Calculated properties

When a single Ta adatom on Mo(110) under 1.5% of biaxial compression is calculated with r2SCAN+rVV10, the closest Mo separation at the diffusion saddle point (lowest-barrier hop) is 2.42 Å, the adatom height at the transition state of the easiest hop, relative to the clean surface's outermost atom is 1.93 Å, the Bader charge at the saddle point of the lowest-barrier hop is 0.28 e and the absolute value of the Hirshfeld-projected spin moment on the adatom, easiest-hop TS is 0.00 μ_B.